OH-terminated amorphous SiO2 (4.1 OH nm⁻²), chlorotrimethylsilane adsorbed, 1.45 nm² surface unit cell by rev-vdW-DF2//r²SCAN+rVV10 (remark: not checked against measurements; one patch of a glass that a learned potential made; the slab has a lower form) → molecular adsorption energy (negative if bound) -0.82 eV